First-principles data

According to r2SCAN+SOC + Boltzmann transport with a constant mean free path, NiAs-type nickel bismuthide (P6<sub>3</sub>/mmc, hexagonal) (cell and coordinates from the r²SCAN meta-GGA) (remark: the same calculation in r2SCAN missed its lab check) has an apparent carrier density from the size of the mean Hall coefficient at 295 K of 7.26 ×10²² cm⁻³ and a Hall mobility at 295 K per nm of mean free path of 0.855 cm²/(V s).
At the r2SCAN + Boltzmann transport with a constant mean free path level, SrAg2Si2 (I4/mmm) (r2SCAN structure) (remark: this method missed its lab check; the bands' parts of the mean Hall coefficient nearly cancel, so unequal scattering could change even its sign) shows an apparent carrier density from the size of the mean Hall coefficient at 295 K of 14.2 ×10²² cm⁻³ and a Hall mobility at 295 K per nm of mean free path of 0.285 cm²/(V s).